Computed values

1. BaNiRhSn<sub>2</sub> (I-4m2): r2SCAN meta-GGA imaginary part of the interband dielectric function at 3 eV 6.2, imaginary part of the interband dielectric function at 5 eV 6.6
2. LaAcIn<sub>2</sub>Se<sub>4</sub> (P2/m): r²SCAN + SOC bandgap (r2SCAN, SOC included) 1.30 eV